Compound & Space group & System & Theory & VBM depth below vacuum [eV] \\
\hline
(001) weberite strontium pyroantimonate surface & - & terminated by a half-occupied layer of O, with a half-occupied layer of Sr$_{2}$Sb$_{2}$, a half-occupied layer of O and O beneath, from the bulk band edges & DFT-r2SCAN & 6.40 \\
(210) ZrBa$_{6}$S$_{8}$ surface & Fm$\bar{3}$m, cubic & S-terminated, with Ba$_{2}$ZrS$_{2}$ beneath, from the bulk band edges & DFT-HSE06 & 5.50 \\
(001) chalcopyrite copper indium telluride surface & - & terminated by a half-occupied layer of Te, with CuIn beneath, from the bulk band edges & DFT-HSE06 & 4.68 \\
AgPS & Pnma & (100) surface, ending in S over Ag, from the bulk band edges & DFT-HSE06 & 4.96 \\
Bi3GaS6 & Cmc21 & (110) surface, ending in S over Bi, S and S, from the bulk band edges & DFT-HSE06 & 6.40 \\
In2TeSe & P-6m2 & (0001) surface, ending in Te over In, from the bulk band edges & r2SCAN+rVV10 & 5.09 \\
(110) CdSiAsP surface & I2$_{1}$2$_{1}$2$_{1}$, orthorhombic & As-terminated, with CdSi beneath, from the bulk band edges & DFT-r2SCAN & 5.34 \\
(11$\bar{2}$0) Ba$_{7}$ZrB$_{6}$O$_{18}$ surface & R$\bar{3}$, rhombohedral & terminated by a half-occupied layer of Ba$_{2}$O$_{2}$, with Ba beneath, from the bulk band edges & DFT-HSE06 & 4.59 \\
(10$\bar{1}$) SnAg$_{2}$SrSe$_{2}$S$_{2}$ surface & C2, monoclinic & SeS-terminated, with Ag beneath, from the bulk band edges & r2SCAN+rVV10 & 4.92 \\
(10$\bar{2}$) barium tellurate surface & P2$_{1}$/c, monoclinic & BaO-terminated, with O beneath, from the bulk band edges & DFT-r2SCAN & 5.61 \\
(010) Zr$_{2}$CuNaF$_{11}$ surface & P$\bar{1}$, triclinic & terminated by a half-occupied layer of CuF$_{2}$, with F beneath, from the bulk band edges & DFT-HSE06 & 9.75 \\
(11$\bar{2}$0) Nb$_{3}$HfO$_{6}$ surface & R$\bar{3}$, rhombohedral & O-terminated, with O (out of NbO$_{2}$), NbO (out of NbO$_{2}$) and NbO beneath, from the bulk band edges & DFT-HSE06 & 5.60 \\
Ni2P2Se3S3 & P1 & (112) surface, ending in S (out of PS) over Se, Ni, P (out of PS) and Se, from the bulk band edges & r2SCAN+rVV10 & 5.93 \\
(101) anti-Ruddlesden-Popper Ca$_{4}$P$_{2}$O surface & - & CaO-terminated, with Ca beneath, from the bulk band edges & DFT-r2SCAN & 2.62 \\
Ge(SeO3)2 & P21/c & (001) surface, ending in O over Se, from the bulk band edges & DFT-HSE06 & 9.22 \\
Nb2Ir2InSb & I-42d & (110) surface, ending in Nb2Ir2InSb over Nb2Ir2InSb, from the bulk band edges & DFT-r2SCAN & 4.44 \\